First-principles data

Co2Hf3Si3 (No. 63), no spin by DFT-r2SCAN => heat of formation -0.81 eV/atom
Ta3B2 (P4/mbm) by DFT-r2SCAN => heat of formation -0.74 eV/atom
Ti3CS (No. 63) by DFT-r2SCAN => heat of formation -1.17 eV/atom
BiCa2F (No. 14) by r2SCAN+rVV10 => heat of formation -2.28 eV/atom
In2Au2Sr (No. 62) by DFT-r2SCAN => heat of formation -0.64 eV/atom
TaMoN (P4/nmm) by DFT-r2SCAN => heat of formation -0.89 eV/atom
Ti4NbC4 (I4/m) by DFT-r2SCAN => heat of formation -0.88 eV/atom
Ba2Ca2As2O (I4/mmm) by DFT-r2SCAN => heat of formation -1.97 eV/atom
Y3Rh2Si3 (Cmcm) by DFT-r2SCAN => heat of formation -1.06 eV/atom
Bi8Te3 (R-3m) by rev-vdW-DF2 => heat of formation -0.10 eV/atom
Ga2Al4O10 (No. 58) by DFT-r2SCAN => heat of formation -2.61 eV/atom
Gd2CdSe4 (Fd-3m) by DFT-r2SCAN => heat of formation -1.74 eV/atom
KVN2 (Fd-3m) by DFT-r2SCAN => heat of formation -0.91 eV/atom
NiCaNaH6 (No. 216) by DFT-r2SCAN => heat of formation -0.38 eV/atom
AgCu2Pr2 (No. 65) by DFT-r2SCAN => heat of formation -0.21 eV/atom
stannite InZn2CuS4 by DFT-r2SCAN => heat of formation -0.81 eV/atom
ZrUC2 (No. 166) by DFT-r2SCAN => heat of formation -0.63 eV/atom
MoTbB4 (No. 55) by DFT-r2SCAN => heat of formation -0.69 eV/atom
YI2Cl (No. 12) by r2SCAN+rVV10 => heat of formation -1.96 eV/atom
K2BiF5 (Pnma) by r2SCAN+rVV10 => heat of formation -2.88 eV/atom
Ca2K3SbO6 (No. 12) by DFT-r2SCAN => heat of formation -2.26 eV/atom
Na2La2Ti3O10 (I4/mmm) by DFT-r2SCAN => heat of formation -3.29 eV/atom
Ca2Ba2Sb2O (No. 139) by r2SCAN+rVV10 => heat of formation -1.92 eV/atom
RbSrI3 (Cmcm) by r2SCAN+rVV10 => heat of formation -1.87 eV/atom
ZrNa2Br6 (No. 148) by r2SCAN+rVV10 => heat of formation -1.69 eV/atom
FeCo2Li3O6 (No. 12) by r2SCAN+U => heat of formation -1.71 eV/atom
titanium aluminium carbide 312 (No. 194) by DFT-r2SCAN => heat of formation -0.88 eV/atom
Cs2KAsF6 (Fm-3m) by DFT-r2SCAN => heat of formation -2.70 eV/atom
zircon-type calcium chromate(VI) by DFT-r2SCAN => heat of formation -2.53 eV/atom [measured: formation enthalpy -1379.1 kJ/mol, or -2.3822 eV/atom (single crystal, 298 K)]
antifluorite dirubidium telluride (No. 225) by r2SCAN+rVV10 => heat of formation -1.19 eV/atom
tetragonal indium(II) telluride (No. 140) by DFT-r2SCAN => heat of formation -0.39 eV/atom [measured: formation enthalpy -0.373 eV/atom (298 K)]
GaLiSi2O6 clinopyroxene (No. 15) by DFT-r2SCAN => heat of formation -2.71 eV/atom